Computed values

At the PBEsol level, GeSiO4 (P63) (pressurized to 3 GPa) shows a hole effective mass mh* harmonically averaged over directions of 2.012 m0.

At the TASK level, B3Sb2As (Imm2) shows a hole effective mass mh* harmonically averaged over directions of 0.182 m0.